PBEsol predicts that PbCaH4 [Pmn21] has a min. optical phonon freq. at Γ (imag. as negative) of 24.15 1/cm. PBEsol predicts that rhombohedral HfZrNO [R3m] has a calculated density of 10.71 g cm⁻³, a mean nearest-neighbour (NN) spacing of 2.216 Å, a lattice parameter a of 3.192 Å, a cell length c of 15.80 Å and a mean Zr-site bond distance (CN = 6) of 2.317 Å. MACE-MPA-0 (machine-learned potential) gives AgBiS2 [R-3m] a min. optical phonon freq. at Γ (imag. as negative) of 52.87 1/cm. PBEsol predicts that tetragonal Sr2MnFeO6 [P4/mmm] has a lattice parameter a of 3.793 Å, a cell length c of 7.597 Å, a calculated density of 5.804 g cm⁻³, a mean nearest-neighbour (NN) spacing of 2.052 Å, a shortest Mn–neighbor distance in the first coordination shell of 1.897 Å and a maximum first-shell bond length around manganese of 1.906 Å. r2SCAN predicts that a two-dimensional crystal of Hf2TeSeS2 (ε_biax = +0.5% in plane) has an ionization potential (IP) of 5.9 eV. PBEsol gives hexagonal PdMnSi [P-62m] (at the lattice parameters of NbMnSi) a density of states within about 0.2 eV of the Fermi energy of 0.653 states/eV per atom, a spin polarization near E_F of -46.50 % and a largest atomic spin magnetic moment of 2.573 μ_B. MACE-MPA-0 (machine-learned potential) predicts that orthorhombic AuCuSn2 [Imm2] (-1% [010] uniaxial strain) has a volume of 22 Å3/atom. PBE0 predicts that NiAs-type manganese(II) selenide (-1% (0001) biaxial strain) has a largest atomic spin magnetic moment of 4.390 μ_B. WC gives ZrO2 [P42/nmc] a calculated smallest direct gap of 4.074 eV. When ZrO2 (tetragonal, P42/nmc) is measured, the smallest direct gap is 5.87 eV (film, nanostructure, 5 nm layers in Al2O3 nanolaminate, Al2O3 absorption subtracted, optical transmission and reflection). r2SCAN predicts that Ge3Si5 [Pmm2] (+1% biaxial strain in the (001) plane) has a calculated smallest direct gap of 0.625 eV. MS2 predicts that orthorhombic Rb2YTe2F [Cmmm] has a calculated bandgap energy of 1.1 eV. PBEsol gives hexagonal TiMoN2 [P-6m2] (+0.8% (0001) biaxial strain) a calculated bandgap energy of 0.0 eV. PBEsol gives monoclinic BaCaMg4As4 [P2/m] ((001) in-plane biaxial strain of -2.4%, no out-of-plane cell relaxation) a mean nearest-neighbour (NN) spacing of 2.717 Å, a shortest Ba–neighbor distance in the first coordination shell of 3.166 Å and a maximum first-shell bond length around barium of 3.172 Å. PBEsol predicts that a sheet of GeSe has an ionization potential (IP) of 4.3 eV. rSCAN gives a two-dimensional crystal of boron nitride (BN) a calculated smallest direct gap of 5.352 eV. PBE predicts that rhombohedral GaScO3 [R3c] has a lattice parameter a of 5.229 Å, a cell length c of 13.96 Å, a calculated density of 4.902 g cm⁻³ and a mean nearest-neighbour (NN) spacing of 1.980 Å.